[PET-MAD-S 1.6 (machine-learned potential)] InGa2PBi2 in I-4m2: Hill-averaged shear modulus GH = 22.31 GPa, Young's modulus E in the Hill approximation = 57.51 GPa, c11 = 73.92 GPa, c12 = 27.32 GPa, c13 = 34.73 GPa, c33 = 66.99 GPa
[PBE+D3(BJ)] HfZrVTe6 in P3m1, +3% uniaxial strain along [1-100]: magnetic moment = 0.1 μB/atom
[DFT-LDA] chalcopyrite BeSiN2 in I-42d (remark: doubtful): hole effective mass mh* harmonically averaged over directions = 0.687 m₀
[DFT (PBEsol)] LaNiAl2 in Cmmm, +1.5% biaxial strain in the (001) plane: electronic density of states near the Fermi level (within about 0.2 eV) = 0.815 states/eV per atom, E_strained − E_unstrained = 4.752 meV per atom, mean in-plane normal stress in the tension-positive convention = 2.299 GPa
[revPBE] Mn6Mg2CN in P4/mmm (remark: doubtful: it includes the strain energy of another functional's geometry): formation enthalpy = -0.1 eV/atom
[PET-OMat-S (machine-learned potential)] ZrSn3Te8 in R-3m: formation enthalpy = -0.3 eV/atom
[DFT (PBEsol)] SiGe in Pmma, +2% biaxial strain in the (010) plane: maximum first-shell bond length around silicon = 2.421 Å, out-of-plane strain normal to (010) = -0.955 %
[SevenNet-l3i5 (machine-learned potential)] CrPbO4 in Cmmm, -0.5% biaxial strain in the (001) plane: E_strained − E_unstrained = 0.309 meV per atom, mean in-plane normal stress in the tension-positive convention = -0.839 GPa
[DFT (PBEsol)] Ni3O4 in Fd-3m, +1% biaxial strain in the (001) plane: density = 6.168 g cm⁻³, mean nearest-neighbour (NN) spacing = 1.893 Å, shortest center-to-vertex distance in the O coordination polyhedron = 1.883 Å, maximum first-shell bond length around oxygen = 1.932 Å, out-of-plane strain normal to (001) = -1.324 %
[DFT (PBEsol)] MnFe2Ni3 in P4/mmm, +1% biaxial strain in the (001) plane, other dimensions held: magnetic moment = 1.3 μB/atom
[DFT-LDA] TiGe in P6_3/mmc, started as NiAs type: atomic volume = 17 Å³ per atom
[SevenNet-l3i5 (machine-learned potential)] Mo4Ag in I4/mmm: bulk modulus B = 148 GPa
[PET-OMat-S (machine-learned potential)] Ni6GaBi in Pmm2: Hill-averaged shear modulus GH = 41.49 GPa, Young's modulus E in the Hill approximation = 114.4 GPa
[DFT (PBEsol)] Ge4HfSnO8 in P2/m: unit-cell parameter a = 7.036 Å, unit-cell parameter b = 3.128 Å, lattice parameter c = 9.065 Å, density = 5.957 g cm⁻³, mean nearest-neighbour (NN) spacing = 1.997 Å, ∠(a, c) of the conventional cell = 90.09 °
[DFT (PBE)] WMoO6 in Cmm2, at 9 GPa: calculated min. direct gap = 1.029 eV
[DFT (PBE)] NbW6 in Fmmm, +0.5% uniaxial strain along [001]: atomic volume = 16 Å³ per atom
[DFT (PBEsol)] NbRu in P4/mmm: bulk modulus B = 257 GPa
[MACE-MPA-0 (machine-learned potential)] Na2PtH6 in Fm-3m: Hill-averaged shear modulus GH = 19.40 GPa, Young's modulus E in the Hill approximation = 48.99 GPa, c11 = 56.49 GPa, c12 = 23.37 GPa, c44 = 21.56 GPa, Poisson's ratio (Voigt–Reuss–Hill average) = 0.263
[PBE+D3(BJ)] HfZrCl8 in P2: unit-cell parameter a = 6.193 Å, unit-cell parameter b = 7.394 Å, lattice parameter c = 6.319 Å, density = 3.352 g cm⁻³, mean nearest-neighbour (NN) spacing = 2.386 Å, ∠(a, c) of the conventional cell = 108.7 °
[SevenNet-l3i5 (machine-learned potential)] α-pentatantalum trisilicide, +0.5% biaxial strain in the (001) plane: E_strained − E_unstrained = 0.704 meV per atom, mean in-plane normal stress in the tension-positive convention = 1.407 GPa
[r2SCAN meta-GGA] InAl2Sb3 in P1, +1.5% uniaxial strain along [001]: atomic volume = 31 Å³ per atom
[PBE+D3(BJ)] Ga8Se5S3 in Cm: calculated VBM–CBM gap = 1.1 eV
[DFT (PBEsol)] scheelite-type barium tungstate: energy difference ΔE with respect to the Cmcm phase = -59.17 meV per atom
[revPBE] ZrSnTe4, ultrathin sheet: electronic density of states near the Fermi level (within about 0.2 eV) = 0.361 states/eV per atom